First-principles data

1. BiMgSbSr$_2$ (Cmc2$_1$, orthorhombic), p-type transport: r2SCAN+SOC (remark: The undoped crystal's own electrons and holes change the coefficient by 10 μV/K or more up to 10¹⁸ per cm³ at 900 K, and the second set's often at heavier doping and lower temperature too. Those values hang on the gap, and on giving electrons and holes the same relaxation time. r2SCAN usually makes a gap too narrow. HSE06 gives these bands a gap of 0.88 eV) highest power factor over relaxation time (300 K) 5.9 ×10¹⁰ W/(m K² s), highest power factor over relaxation time (600 K) 14 ×10¹⁰ W/(m K² s), highest power factor over relaxation time (900 K) 21 ×10¹⁰ W/(m K² s)
2. orthorhombic perovskite GeO$_3$Zn: r2SCAN mean phonon frequency (Zn) 175 cm-1, mean phonon frequency (Ge) 276 cm-1, mean phonon frequency (O) 476 cm-1